Calculated properties

HSE06 run on ScTi2Ir9 (space group #123), neutral titanium on the scandium site (TiSc), calculated in a cell of 48 atoms finished: density of states within about 0.4 eV of the Fermi energy = 0.641 states/eV per atom
r2SCAN run on Fe2Si (diiron silicide) (space group #164) (remark: doubtful: the cells may be in different spin or electronic states, so their differences needn't come from the stated change) finished: density of states within about 0.4 eV of the Fermi energy = 0.427 states/eV per atom, spin polarisation in the vicinity of the Fermi level = 32.52 %
r2SCAN run on HfRhPtZn (space group #119), neutral platinum on the zinc site (PtZn), calculated in a cell of 32 atoms finished: density of states within about 0.4 eV of the Fermi energy = 0.292 states/eV per atom
MS-B86bl run on CaMg8Al4 (space group #12), neutral calcium self-interstitial (Ca_i), calculated in a cell of 26 atoms finished: density of states within about 0.4 eV of the Fermi energy = 0.420 states/eV per atom
GFN1-xTB (tight binding) run on Si6CGe5 (space group #6), germanium-site arsenic (AsGe) (site 2 of 5), 1/20 substitution finished: density of states within about 0.4 eV of the Fermi energy = 0.098 states/eV per atom
HSE06 run on LaRh2GaGe (space group #107), neutral gallium on the germanium site (GaGe), calculated in a cell of 25 atoms finished: density of states within about 0.4 eV of the Fermi energy = 0.389 states/eV per atom
r2SCAN run on AgZn5 (space group #189), neutral zinc on the silver site (ZnAg), calculated in a cell of 36 atoms (remark: doubtful) finished: density of states within about 0.4 eV of the Fermi energy = 0.196 states/eV per atom
PBEsol run on ScV4Al8 (space group #139) (remark: doubtful: it relaxed to a cell whose proportions differ from the given one's by over 8%) finished: density of states within about 0.4 eV of the Fermi energy = 0.712 states/eV per atom
LDA run on Hf2O (space group Pnnm) finished: density of states within about 0.4 eV of the Fermi energy = 0.387 states/eV per atom
TPSS run on L12 TiPd3, titanium-site sodium (NaTi), 25% Na doping (remark: doubtful: the average over energy may be far from the value at the Fermi level itself, and can even change the other way) finished: density of states within about 0.4 eV of the Fermi energy = 0.674 states/eV per atom
GFN1-xTB (tight binding) run on WTiMo2S8 (space group Imm2) finished: density of states within about 0.4 eV of the Fermi energy = 0.318 states/eV per atom
LDA run on LiRuO3 (space group #167), lithium-site sodium (NaLi), 1/8 substitution (remark: doubtful: a missing or small moment may come from starting with too little spin, or none) finished: density of states within about 0.4 eV of the Fermi energy = 0.626 states/eV per atom
N12 run on PtGaSi (space group #216) finished: density of states within about 0.4 eV of the Fermi energy = 0.321 states/eV per atom
r2SCAN+rVV10 run on L12 FePt3 (space group Pm-3m), Zr substituting for Fe, 1 in 8 (remark: not the ground state) finished: density of states within about 0.4 eV of the Fermi energy = 0.717 states/eV per atom, spin polarisation in the vicinity of the Fermi level = -28.43 %, total spin moment per cell = 34.73 Bohr magnetons, maximum local spin moment = 3.640 Bohr magnetons
mBEEF run on La2PdAu3Ge4 (space group #21), gold-site cadmium (CdAu) (4-fold site), 1/9 substitution finished: density of states within about 0.4 eV of the Fermi energy = 0.371 states/eV per atom
r2SCAN run on Ba2SmCu3O6 (space group #123) finished: density of states within about 0.4 eV of the Fermi energy = 0.579 states/eV per atom, spin polarisation in the vicinity of the Fermi level = 39.50 %, maximum local spin moment = 4.885 Bohr magnetons
r2SCAN+SOC run on Ga2Al3N3P2 (space group R3m), Ge substituting for P (next to 1 Al and 3 Ga), 1 in 8 finished: density of states within about 0.4 eV of the Fermi energy = 0.092 states/eV per atom
SOGGA run on Ca3YNi8 (space group #8), neutral vacancy on the calcium sublattice (VCa) (next to 3 Ca, 12 Ni and 1 Y), calculated in a cell of 36 atoms (remark: doubtful: the average over energy may be far from the value at the Fermi level itself, and can even change the other way) finished: density of states within about 0.4 eV of the Fermi energy = 0.886 states/eV per atom
r2SCAN run on ordered Hf0.2Zr0.8N (space group #139), zirconium-site niobium (NbZr) (site 2 of 2), 25% Nb doping (remark: doubtful: the average over energy may be far from the value at the Fermi level itself, and can even change the other way) finished: density of states within about 0.4 eV of the Fermi energy = 0.318 states/eV per atom
PBEsol run on NbCoNi3Ag (space group R3m) finished: density of states within about 0.4 eV of the Fermi energy = 0.904 states/eV per atom, mixing energy relative to NbCo4Ag and NbNi4Ag in the F-43m structure = 8.719 meV per atom, modulus of rigidity (Hill average) = 107.6 GPa, E_Hill = 278.7 GPa, highest Γ-point phonon frequency of the simulation cell = 408.1 1/cm, isotropic Poisson ratio (VRH) = 0.295
r2SCAN+SOC run on L21 HfAu2In, indium-site zinc (ZnIn), 1/8 substitution finished: density of states within about 0.4 eV of the Fermi energy = 0.270 states/eV per atom
PBEsol run on V2Mo (space group #227), neutral vanadium on the molybdenum site, calculated in a cell of 24 atoms finished: density of states within about 0.4 eV of the Fermi energy = 0.772 states/eV per atom
r2SCAN+SOC run on Rh2AgAu3Zn6 (space group #107) finished: density of states within about 0.4 eV of the Fermi energy = 0.252 states/eV per atom, mixing energy relative to RhAu2Zn3 and RhAg2Zn3 in the P4/mmm structure = -9.524 meV per atom
PBEsol run on CaBSi (space group P-6m2), C substituting for B, 8.33% C finished: density of states within about 0.4 eV of the Fermi energy = 0.306 states/eV per atom
r2SCAN+rVV10 run on Hf4InN (space group P2/m) (remark: doubtful: the average over energy may be far from the value at the Fermi level itself, and can even change the other way) finished: density of states within about 0.4 eV of the Fermi energy = 0.543 states/eV per atom
r2SCAN run on Ta4W3 (space group #69) finished: density of states within about 0.4 eV of the Fermi energy = 0.798 states/eV per atom
HSE06 run on Sc3Zr (space group #12) finished: density of states within about 0.4 eV of the Fermi energy = 1.203 states/eV per atom
r2SCAN run on Y2IrRh (space group #123), rhodium-site gold (AuRh), 1/8 substitution finished: density of states within about 0.4 eV of the Fermi energy = 0.423 states/eV per atom
r2SCAN+D3(BJ) run on Zr4SnPN2 (space group #187) finished: density of states within about 0.4 eV of the Fermi energy = 0.367 states/eV per atom
r2SCAN run on ZrWC2 (space group P3), Hf substituting for Zr (6-fold site), 1 in 9 finished: density of states within about 0.4 eV of the Fermi energy = 0.392 states/eV per atom
EV93 run on ordered Ni2Ge0.5Si0.5 (space group #31) finished: density of states within about 0.4 eV of the Fermi energy = 0.439 states/eV per atom
r2SCAN run on Nb5Co6Pt (space group #71) finished: density of states within about 0.4 eV of the Fermi energy = 1.028 states/eV per atom